Simulation summary

Pt8Ba2Ge (Amm2, orthorhombic) / r2SCAN meta-GGA / absolute value of the nuclear quadrupole coupling constant of germanium 33.3 MHz / highest Ge NQR frequency 5.42 MHz
AlNaFr2P2 (Ibam, orthorhombic) / r2SCAN+rVV10 / theoretical energy band gap 1.69 eV
C16H13N3 (P-1, triclinic) / r2SCAN+rVV10 / shear modulus μ 5.9 GPa / Young's modulus (Y) 15.4 GPa / Poisson's coefficient ν 0.30 / D_calc 1.42 g/cm3 / inverse volume compressibility 12.0 GPa / universal anisotropy index A^U 3.8
Sn3Cu2 (R-3c, rhombohedral), 119Sn Mössbauer spectroscopy / r2SCAN meta-GGA / chemical isomer shift of tin relative to SnO2 or CaSnO3 2.33 mm/s / Sn Mössbauer ΔEQ -1.33 mm/s / Vzz at the Sn nucleus 15.9 ×10²¹ V/m² / η of the EFG at Sn 0.23